4H-SiC, carbon–chlorine defect pair (C_Si–Cl_C), 4H polytype, charge 0, spin 1/2, on the hexagonal site of C and the quasi-cubic site of Si, about Cs symmetry, nucleus: C with 4 Si at 1.88 to 1.89 Å, 4.4 Å from the atom with the most spin by DD-PBE0 on HSE06 geometries -> isotropic ¹³C hyperfine coupling a 25.4 MHz, axial ¹³C hyperfine coupling b (A∥ = a + 2b) 1.38 MHz, net spin on the atom (in its Voronoi cell) 0.016 electrons
C [Fd-3m], B on C's site next to Sn on C's site, charge 0, spin 1/2, about C3v symmetry, nucleus: C with 4 C at 1.52 to 1.55 Å, 2.21 Å from the atom with the most spin, mean of 3 alike by r2SCAN on HSE06 geometries (remark: in a test radical the isotropic part was over 25% off the all-electron value) -> isotropic ¹³C hyperfine coupling a 40.2 MHz, axial ¹³C hyperfine coupling b (A∥ = a + 2b) 5.50 MHz